{"formula": "gold tin antimonide AuSn8Sb", "sg": "C222", "case": "biaxially strained by -0.8% in the (001) plane", "xc": "PBE", "remark": "doubtful: the k-mesh, or the interpolation on it, may be too coarse", "density of states within about 0.2 eV of the Fermi level [states/eV per atom]": 0.545}
{"formula": "IrRh2Sn intermetallic", "sg": "I4/mmm", "case": "+1.2% uniaxial deformation along [001]", "xc": "LDA", "density of states within about 0.2 eV of the Fermi level [states/eV per atom]": 1.206, "mean Fermi velocity [10⁵ m/s]": 2.172}
{"formula": "dhcp aluminum", "case": "pressurized to 1.5 GPa", "xc": "r2SCAN", "density of states within about 0.2 eV of the Fermi level [states/eV per atom]": 0.360, "mean Fermi velocity [10⁵ m/s]": 13.57}
{"formula": "calcium titanium cadmium antimonide CaTiCd4Sb4", "sg": "P2/m", "xc": "RPBE", "spin polarisation near the Fermi level [%]": 84.66, "largest spin moment on one atom [μB]": 1.802}